First-principles data

Crystal & System & Functional & Remark & Result \\
\hline
the gas-phase reaction Si(nBu)F3 → SiHF3 + C4H8 & C4H8: 1-butene & r2SCAN-D4//PBE0-D3(BJ) & not checked against measurements & activation enthalpy at 298 K (one step) 308.1 kJ/mol \\
formation of atomic Cu and SiH₃Cl from CuCl and SiH₃ by gas-phase abstraction & - & CCSD(T)//ωB97X-D3(BJ) & the same calculation in ωB97M-V missed its lab check on activation energies; its basis overbinds saddles with such heavy atoms, so the barrier is probably too low & activation enthalpy at 298 K (from separated reactants, doublet path) -60.3 kJ/mol \\
gas-phase reaction Zr(NEtMe)(OMe)3 → ZrH(OMe)3 + MeN=CHMe & - & ωB97M(2)//PBE0-D3(BJ) & not checked against measurements; the saddle lies below the separated products & activation enthalpy at 298 K (one step) 159.9 kJ/mol \\
the gas-phase reaction SbH2(OMe) → SbH + MeOH & - & CCSD(T)//PBE0-D3(BJ) & not checked against measurements; the products need a change of spin & activation enthalpy at 298 K (one step) 190.9 kJ/mol \\
gas-phase reaction V(OMe)4 → VH(OMe)3 + HCHO & - & ωB97M-V//PBE0-D3(BJ) & not checked against measurements; the saddle lies below the separated products & activation enthalpy at 298 K (one step) 214.5 kJ/mol; Gibbs energy of activation at 298 K and 1 bar (one step) 215 kJ/mol; Gibbs energy of activation at 500 K and 1 bar (one step) 214 kJ/mol; Gibbs energy of activation at 700 K and 1 bar (one step) 211 kJ/mol \\
the gas-phase reaction SnCl2 + H2O → SnCl(OH) + HCl & - & ωB97M-V & not checked against measurements; the saddle lies below the separated products; the barrier from the reactants' complex may be much higher & activation enthalpy at 298 K (one step, from separated reactants) 24.2 kJ/mol; Gibbs energy of activation at 298 K and 1 bar (one step, from separated reactants) 66 kJ/mol; Gibbs energy of activation at 500 K and 1 bar (one step, from separated reactants) 95 kJ/mol; Gibbs energy of activation at 700 K and 1 bar (one step, from separated reactants) 124 kJ/mol; activation entropy at 298 K and 1 bar (one step, from separated reactants) -140 J/(mol K) \\
the gas-phase reaction BCl2(StBu) → BCl2(SH) + Me2C=CH2 & - & r2SCAN-D4//PBE0-D3(BJ) & not checked against measurements & activation enthalpy at 298 K (one step) 182.5 kJ/mol \\
the gas-phase reaction GeH3(OEt) → GeH4 + MeCHO & - & ωB97M-V//PBE0-D3(BJ) & not checked against measurements & activation enthalpy at 298 K (one step) 265.6 kJ/mol; Gibbs energy of activation at 298 K and 1 bar (one step) 266 kJ/mol; Gibbs energy of activation at 500 K and 1 bar (one step) 266 kJ/mol; Gibbs energy of activation at 700 K and 1 bar (one step) 266 kJ/mol \\